DFT results

[PBE] WMoSi4 (C2/m), (110) facet, 6.0 Å film: surface energy = 2.2 J/m²
[r2SCAN+rVV10] ThCoSi3 (I4mm), (100) facet, 10.3 Å film: surface energy = 1.6 J/m²
[PBE] tetragonal WSi2 (I4/mmm), (001) surface, 7.8 Å film: surface energy = 2.4 J/m²
[LDA] MgCuAs (P4/nmm), (001) facet, 19.0 Å film (remark: doubtful: it includes the strain energy of another functional's geometry): surface energy = 0.8 J/m²
[r2SCAN] NiTeSe (P3m1), (11-20) surface, 3.7 Å film (remark: doubtful: it includes the strain energy of another functional's geometry): surface energy = 0.4 J/m²
[PBE] orthorhombic zinc silicon nitride, (100) facet, 7.9 Å film (remark: doubtful: it includes the strain energy of another functional's geometry): surface energy = 1.9 J/m²
[PET-OMAD-S (machine-learned potential)] beta-Ge3N4 (P63/m), (0001) surface, 7.8 Å film: surface energy = 2.1 J/m²
[PBE] L12 Ag3Au (Pm-3m), (111) facet, 9.4 Å film (remark: doubtful: it includes the strain energy of another functional's geometry): surface energy = 0.7 J/m²
[RPBE] HfGa (P-6m2), (11-20) facet, 10.9 Å film (remark: doubtful: it includes the strain energy of another functional's geometry): surface energy = 1.3 J/m²
[MACE-MPA-0 (machine-learned potential)] Ga3AlAs4 (Cm), (010) facet, 4.0 Å film: surface energy = 0.5 J/m²
[Vashishta (force field)] silica (Cc), (010) facet, 12.8 Å film: surface energy = 0.2 J/m² [expt.: SiO2 (amorphous): mean surface energy = 0.26 J/m² (296 K, total surface energy, anhydrous, heat of solution)]
[CHGNet 0.3.0+D3(BJ) (machine-learned potential)] GeSiO4 (P-42_1m), (001) facet, 5.6 Å film: surface energy = 0.8 J/m²
[PET-OMat-S (machine-learned potential)] Mn (Fm-3m), (001) surface, 10.5 Å film: surface energy = 2.5 J/m²
[MACE-MPA-0 (machine-learned potential)] Ti2HfCN2 (P-3m1), (10-10) facet, 8.0 Å film: surface energy = 2.9 J/m²
[PBE] Al2GaP2As (P3m1), (11-20) facet, 3.9 Å film: surface energy = 0.6 J/m²
[WC] HfSiS (P4/nmm), (100) surface, 5.3 Å film (remark: doubtful: it includes the strain energy of another functional's geometry): surface energy = 2.0 J/m²
[r2SCAN] InGa (Pm-3m), (110) facet, 10.0 Å film: surface energy = 0.3 J/m²
[PBEsol] scheelite-type strontium molybdate, (001) facet, 9.1 Å film (remark: doubtful: it includes the strain energy of another functional's geometry): surface energy = 0.5 J/m²
[PBEsol] W5Mo2 (Fmmm), (100) facet, 7.9 Å film (remark: doubtful: it includes the strain energy of another functional's geometry): surface energy = 4.1 J/m²
[LDA] hcp Au (P63/mmc), (0001) surface, 4.8 Å film (remark: doubtful: it includes the strain energy of another functional's geometry): surface energy = 1.1 J/m² [expt.: Au (Fm-3m): mean surface energy = 1.41 J/m² (near melting point)]
[MACE-MPA-0 (machine-learned potential)] Ni2GeSi (P2_1), (001) facet, 9.2 Å film: surface energy = 1.0 J/m²
[r2SCAN+rVV10] Hf2Zr2N3 (R3m), (11-20) surface, 8.0 Å film (remark: doubtful: it includes the strain energy of another functional's geometry): surface energy = 2.7 J/m²
[PBEsol] Cu2O (Pn-3m), (111) surface, 9.8 Å film: surface energy = 0.9 J/m²
[PBEsol] CdZn2SeTe2 (P3m1), (11-20) facet, 6.4 Å film: surface energy = 0.3 J/m²
[PET-OMAD-S (machine-learned potential)] ZrTiN2 (P4/mmm), (110) facet, 8.9 Å film: surface energy = 1.3 J/m²
[PBE] Mg2Zn (C2/c), (110) facet, 8.6 Å film: surface energy = 0.8 J/m²
[LDA] CuInPI (R3m), (11-20) facet, 10.3 Å film: surface energy = 0.5 J/m²
[SevenNet-0 (machine-learned potential)] rock salt indium monotelluride, (001) facet, 9.4 Å film: surface energy = 0.1 J/m²
[PBEsol] Hg5S3Se2 (R3m), (11-20) facet, 4.2 Å film: surface energy = 0.2 J/m²
[PBE] rhombohedral bismuth, (10-11) facet, 7.4 Å film: surface energy = 0.3 J/m² [expt.: Bi (phase not stated): mean surface energy = 0.521 J/m² (512 K, in vacuum or argon)]
[MACE-MPA-0+D3(BJ) (machine-learned potential)] Al2CTe (R3m), (11-20) surface, 7.3 Å film: surface energy = 0.7 J/m²
[PBE] Cu2InAlO4 (P-3m1), (11-20) surface, 7.8 Å film: surface energy = 0.7 J/m²